Computed values

| compound | method | separation work [J/m²] | shortest distance across the interface [Å] | interface dipole [eV] |
|---|---|---|---|---|
| trigonal lanthanum oxyselenide (01-11) on cubic SiGe(110) | r2SCAN+rVV10 | 1.14 | 1.69 | -1.67 |